Ti₄MoAu₃ [P4/mmm, tetragonal] by r2SCAN + spin-orbit coupling -> magnetocrystalline anisotropy constant 3.13 MJ/m³, magnetic anisotropy energy (MAE) 1.3 meV per magnetic atom, μ₀H_a 33 T
CaPtAl₁₁ [C2/m, monoclinic] by DFT-r2SCAN -> main component Vzz of the EFG tensor at Pt 2.78 ×10²¹ V/m², EFG asymmetry (Pt) 0.70
a-Sb-Te-Se-In (27 at.% Te, 21 at.% Se and 12 at.% In, balance Sb) by r2SCAN with HSE06's shift (remark: a learned potential made the glass; this method failed a lab check: Tauc gap, between like materials) -> calculated Tauc gap energy ET 0.721 eV
AgSnF₅ [C2/c, monoclinic] by GW (G₀W₀@r2SCAN) -> calculated lowest direct bandgap 5.34 eV, calculated Eg^SOC 5.26 eV, calculated lowest direct energy gap with spin–orbit effects 5.26 eV
NiIr₄ZnGa₂ [P4/mmm, tetragonal] by DFT-r2SCAN -> modulus of the iridium nuclear quadrupole coupling e²Qq/h 37.3 MHz, frequency of the uppermost Ir NQR line 18.8 MHz
BaAgBiSe₃ [P2₁/m, monoclinic] by r2SCAN+rVV10 and r2SCAN -> electron polaron effective mass 0.47 m0
HfTiIr [Imma, orthorhombic] by DFT-r2SCAN -> main component Vzz of the EFG tensor at Ir -19.5 ×10²¹ V/m², EFG asymmetry (Ir) 0.22, modulus of the iridium nuclear quadrupole coupling e²Qq/h 385 MHz, frequency of the uppermost Ir NQR line 194 MHz
rutile SnO₂ [P4₂/mnm, tetragonal], B interstitial (Bᵢ) by DD-RSH-CAM (remark: further charges may be stable) -> trap level Et − Ev (+3/+2) 3.93 eV, trap depth Ec − Et (+3/+2) 0.22 eV, trap level Et − Ev (+2/+1) 4.05 eV, trap depth Ec − Et (+2/+1) 0.10 eV, trap level Et − Ev (+1/0) 4.12 eV, trap depth Ec − Et (+1/0) 0.03 eV